[an independent-particle absorption spectrum (r2SCAN+rVV10, shifted to HSE06's gap)] TlAgTe in Pnma, gap: HSE06, wavelength: 589, thickness: 500: theoretical height of the onset of absorption above the band gap = 0.23 eV, refractive index at 589 nm = 4.96, birefringence at 589 nm = 0.765
[an independent-particle absorption spectrum (r2SCAN+rVV10, shifted to HSE06's gap)] thallium tetrachloroaurate in No. 15, gap: HSE06, wavelength: 589, thickness: 500: theoretical height of the onset of absorption above the band gap = 0.68 eV, spread of the onset of absorption between polarisations = 0.63 eV, absorption coefficient at 589 nm = 0.47 per μm, limiting solar efficiency of a film 500 nm thick = 13.3 %, refractive index at 589 nm = 2.27, birefringence at 589 nm = 0.576
[an independent-particle absorption spectrum (PBEsol, shifted to HSE06's gap)] K4MgMoN4 in No. 23, gap: HSE06, wavelength: 589, thickness: 500: theoretical height of the onset of absorption above the band gap = 0.11 eV, refractive index at 589 nm = 2.22, birefringence at 589 nm = 0.263